DFT results

- KBeAs (P-6m2): DFT-LDA hole conductivity effective mass (directional harmonic mean) 0.377 m0
- Mg₂CdZnSe₄ (magnesium cadmium zinc selenide) (Pmm2): vdW-DF3-opt1 (remark: doubtful) hole conductivity effective mass (directional harmonic mean) 0.370 m0
- ZrGeO₄ (Cmmm): DFT (PBEsol) hole conductivity effective mass (directional harmonic mean) 1.701 m0, arithmetic mean of the Voigt and Reuss shear moduli 109.7 GPa, isotropic Young's modulus in the Voigt–Reuss–Hill (VRH) scheme 282.7 GPa, Hill-averaged Poisson ratio 0.289, aggregate compressional wave velocity VP 8.066 km s⁻¹
- Sc2BrCl5 (P1): rVV10 hole conductivity effective mass (directional harmonic mean) 1.646 m0, arithmetic mean of the Voigt and Reuss shear moduli 9.12 GPa, isotropic Young's modulus in the Voigt–Reuss–Hill (VRH) scheme 23.30 GPa, highest Γ-point phonon frequency of the simulation cell 335.6 cm-1, mixing enthalpy with respect to R3̄ ScBr₃ and R3̄ ScCl₃ 2.136 meV/atom, Hill-averaged Poisson ratio 0.278
- YAgS₂ (yttrium silver sulfide) (P3m1): DFT (PBEsol) hole conductivity effective mass (directional harmonic mean) 0.557 m0, arithmetic mean of the Voigt and Reuss shear moduli 19.26 GPa, isotropic Young's modulus in the Voigt–Reuss–Hill (VRH) scheme 53.08 GPa, C11 116.7 GPa, C12 52.94 GPa, C13 52.09 GPa
- Al₃As₂Sb (P3m1): r2SCAN meta-GGA hole conductivity effective mass (directional harmonic mean) 0.300 m0
- RbTaN₂ (rubidium tantalum nitride) (R3̄m): rSCAN hole conductivity effective mass (directional harmonic mean) 0.358 m0
- MgGa₂SnO₆ (magnesium gallium tin oxide) (R3): DFT (PBEsol) hole conductivity effective mass (directional harmonic mean) 1.638 m0, arithmetic mean of the Voigt and Reuss shear moduli 83.56 GPa, isotropic Young's modulus in the Voigt–Reuss–Hill (VRH) scheme 217.4 GPa, C11 323.8 GPa, C12 147.4 GPa
- Sr₂Ta₂O₇ (strontium tantalum oxide) (C2/m): DFT (PBEsol) hole conductivity effective mass (directional harmonic mean) 1.661 m0, arithmetic mean of the Voigt and Reuss shear moduli 25.71 GPa, isotropic Young's modulus in the Voigt–Reuss–Hill (VRH) scheme 70.35 GPa, Hill-averaged Poisson ratio 0.368, aggregate compressional wave velocity VP 4.703 km s⁻¹
- H₆O₂ICl (R3m): r2SCAN+rVV10 hole conductivity effective mass (directional harmonic mean) 2.869 m0, mixing enthalpy with respect to R3m H₃OI and R3m H₃OCl 7.239 meV/atom
- GaAlSb₂ (gallium aluminum antimonide) (I4̄2d): DFT (PBEsol) hole conductivity effective mass (directional harmonic mean) 0.104 m0, arithmetic mean of the Voigt and Reuss shear moduli 30.02 GPa, isotropic Young's modulus in the Voigt–Reuss–Hill (VRH) scheme 75.79 GPa, relative energy E_rel (reference: P4̄m2 structure) -3.78 meV/atom, Hill-averaged Poisson ratio 0.262
- B₅N₂P₂As (R3m): r2SCAN+SOC hole conductivity effective mass (directional harmonic mean) 0.316 m0
- LiLaS₂ (lithium lanthanum sulfide) (I4₁/amd): DFT (PBEsol) hole conductivity effective mass (directional harmonic mean) 0.872 m0, arithmetic mean of the Voigt and Reuss shear moduli 23.07 GPa, isotropic Young's modulus in the Voigt–Reuss–Hill (VRH) scheme 59.48 GPa, C11 118.6 GPa, C12 51.42 GPa
- AgGaSnO₄ (silver gallium tin oxide) (I4̄): r2SCAN+D3(BJ) (remark: doubtful) hole conductivity effective mass (directional harmonic mean) 2.949 m0
- TlHBr (Immm): WC hole conductivity effective mass (directional harmonic mean) 0.543 m0
- AgBi₂PO₆ (P2/m): r2SCAN meta-GGA (remark: doubtful) hole conductivity effective mass (directional harmonic mean) 1.609 m0
- ZnHgS₂ (zinc mercury sulfide) (Pmn2₁): vdW-DF3-opt2 hole conductivity effective mass (directional harmonic mean) 0.424 m0, highest Γ-point phonon frequency of the simulation cell 305.4 cm-1, mixing enthalpy with respect to P42/mnm ZnS and P42/mnm HgS 24.49 meV/atom
- CaMg₅Sb₄ (calcium magnesium antimonide) (P3̄m1): r2SCAN meta-GGA hole conductivity effective mass (directional harmonic mean) 0.237 m0, arithmetic mean of the Voigt and Reuss shear moduli 21.79 GPa, isotropic Young's modulus in the Voigt–Reuss–Hill (VRH) scheme 56.26 GPa, C11 81.87 GPa, C12 37.12 GPa
- Ba₂GaSbO₆ (Fm3̄m): TPSS (remark: doubtful) hole conductivity effective mass (directional harmonic mean) 0.988 m0
- RbKBaSnI₆ (R3): DFT (PBEsol) hole conductivity effective mass (directional harmonic mean) 1.200 m0, arithmetic mean of the Voigt and Reuss shear moduli 3.68 GPa, isotropic Young's modulus in the Voigt–Reuss–Hill (VRH) scheme 10.16 GPa, C11 21.65 GPa, C12 14.60 GPa, C13 12.02 GPa
- BaSrCdB₂O₆ (Cm): SCAN+rVV10 (remark: doubtful) hole conductivity effective mass (directional harmonic mean) 1.408 m0
- MgCd₄Te₂S₃ (Cm): r2SCAN+D3(BJ) hole conductivity effective mass (directional harmonic mean) 0.383 m0
- BaMg₂P₂O₈ (P3̄): r2SCAN+D4 (remark: doubtful) hole conductivity effective mass (directional harmonic mean) 9.198 m0
- BeZn₂STeSe (C2): DFT (PBEsol) hole conductivity effective mass (directional harmonic mean) 0.294 m0, arithmetic mean of the Voigt and Reuss shear moduli 32.98 GPa, isotropic Young's modulus in the Voigt–Reuss–Hill (VRH) scheme 84.98 GPa, highest Γ-point phonon frequency of the simulation cell 501.2 cm-1, mixing enthalpy with respect to Imm2 BeZn₂SSe₂ and Imm2 BeZn₂STe₂ 8.060 meV/atom, Hill-averaged Poisson ratio 0.288